{"formula": "BaMgH4", "sg": "#63", "case": "substitutional Bi on the Mg site (Bi_Mg), 1 in every 8 substituted", "xc": "hybrid DFT (HSE06)", "remark": "doubtful: it includes the strain energy of another functional's geometry", "energy of substitution [eV]": 3.85}
{"formula": "Hf7ZrN8", "sg": "#2", "case": "substitutional C on the N site (C_N) (site 3 of 4), 1 in every 16 substituted", "xc": "DFT (PBEsol)", "density of states within about 0.4 eV of the Fermi energy [states/eV per atom]": 0.304}
{"formula": "ZrTiN(100)", "sg": "#31", "case": "6.3-Å-thick slab", "xc": "MACE-MPA-0 (machine-learned potential)", "γ_surf [J m⁻²]": 2.10}
{"formula": "Sc3In2AlN6", "sg": "#10", "case": "substitutional C on the N site (C_N) (next to 4 In and 2 Sc), dopant: C, 16.7%", "xc": "hybrid DFT (HSE06)", "remark": "doubtful", "calculated widest band gap in the vicinity of the Fermi level [eV]": 0.466}